Computed values

With DFT-r2SCAN, we obtain for Pd5ZnS [P4/mmm, tetragonal] an electrons per atom (filled shells, Pd 4d) of 9.3, a band centre from the Fermi level (filled shells, Pd 4d) of -2.87 eV, an electrons per atom (filled shells, Zn 3d) of 10, a band centre from the Fermi level (filled shells, Zn 3d) of -6.87 eV, an electrons per atom (filled shells, S 3p) of 4.3 and a band centre from the Fermi level (filled shells, S 3p) of -6.12 eV.
Calculations on CsB7O10(OH)2 [C2/c, monoclinic] with DFT-r2SCAN yield an electrons per atom (filled shells, Cs 5p) of 6.0, a band centre from the valence band top (filled shells, Cs 5p) of -4.84 eV, an electrons per atom (filled shells, H 1s) of 0.4, a band centre from the valence band top (filled shells, H 1s) of -6.22 eV, an electrons per atom (filled shells, B 2p) of 1.1 and a band centre from the valence band top (filled shells, B 2p) of -4.67 eV.
With DFT-r2SCAN, we obtain for Fe4Rh5Au [P4/mmm, tetragonal] an electrons per atom (filled shells, Fe 3d) of 6.4, a band centre from the Fermi level (filled shells, Fe 3d) of -3.97 eV, an electrons per atom (filled shells, Rh 4d) of 8.4, a band centre from the Fermi level (filled shells, Rh 4d) of -2.98 eV, an electrons per atom (filled shells, Au 5d) of 9.7 and a band centre from the Fermi level (filled shells, Au 5d) of -4.10 eV.
With DFT-r2SCAN, we obtain for TiNiRhGa [I-4m2, tetragonal] an electrons per atom (filled shells, Ga 4s) of 1.2, a band centre from the Fermi level (filled shells, Ga 4s) of -7.73 eV, an electrons per atom (filled shells, Ga 4p) of 2.6 and a band centre from the Fermi level (filled shells, Ga 4p) of -3.82 eV.
Calculations on K11Cd2Sb5 [P-1, triclinic] with r2SCAN+rVV10 yield an electrons per atom (filled shells, K 3p) of 6.0, a band centre from the valence band top (filled shells, K 3p) of -14.62 eV, an electrons per atom (filled shells, Cd 4d) of 10, a band centre from the valence band top (filled shells, Cd 4d) of -8.42 eV, an electrons per atom (filled shells, Sb 5s) of 1.8 and a band centre from the valence band top (filled shells, Sb 5s) of -7.66 eV.
Calculations on Ba2Zr3S8 [C2/m, monoclinic] with r2SCAN+rVV10 yield an electrons per atom (filled shells, Ba 5p) of 6.0, a band centre from the valence band top (filled shells, Ba 5p) of -11.88 eV, an electrons per atom (filled shells, Zr 4d) of 2.5, an electrons per atom (filled shells, S 3p) of 4.9 and a band centre from the valence band top (filled shells, S 3p) of -1.83 eV.
Calculations on Ba3SiO [Imma] with r2SCAN+rVV10 yield an electrons per atom (filled shells, Ba 5p) of 5.9, a band centre from the valence band top (filled shells, Ba 5p) of -13.93 eV, an electrons per atom (filled shells, Si 3p) of 4.2, a band centre from the valence band top (filled shells, Si 3p) of -0.98 eV, an electrons per atom (filled shells, O 2p) of 5.3 and a band centre from the valence band top (filled shells, O 2p) of -3.72 eV.
With r2SCAN+rVV10, we obtain for Ca3SbAs [Cmce, orthorhombic] an electrons per atom (filled shells, Sb 5s) of 1.8, a band centre from the valence band top (filled shells, Sb 5s) of -8.24 eV, an electrons per atom (filled shells, Sb 5p) of 4.9, a band centre from the valence band top (filled shells, Sb 5p) of -1.33 eV, an electrons per atom (filled shells, As 4s) of 1.8 and a band centre from the valence band top (filled shells, As 4s) of -9.78 eV.
Calculations on Ba8CuGa2 [C2/m, monoclinic] with DFT-r2SCAN yield an electrons per atom (filled shells, Ga 4p) of 3.5 and a band centre from the Fermi level (filled shells, Ga 4p) of -0.78 eV.
Calculations on Ba3Au4Ga4 [Immm, orthorhombic] with DFT-r2SCAN yield an electrons per atom (filled shells, Ga 4p) of 2.5 and a band centre from the Fermi level (filled shells, Ga 4p) of -2.49 eV.
Calculations on LiInThTe3 [Cmcm] with r2SCAN+rVV10 yield an electrons per atom (filled shells, Te 5s) of 1.7, a band centre from the valence band top (filled shells, Te 5s) of -10.45 eV, an electrons per atom (filled shells, Te 5p) of 4.5 and a band centre from the valence band top (filled shells, Te 5p) of -2.00 eV.
Calculations on La4PtSn3 [Pmm2, orthorhombic] with DFT-r2SCAN yield an electrons per atom (filled shells, La 5d) of 2.1, a band centre from the Fermi level (filled shells, La 5d) of -1.77 eV, an electrons per atom (filled shells, La 4f) of 0.1, a band centre from the Fermi level (filled shells, La 4f) of -1.47 eV, an electrons per atom (filled shells, Pt 5d) of 9.0 and a band centre from the Fermi level (filled shells, Pt 5d) of -3.02 eV.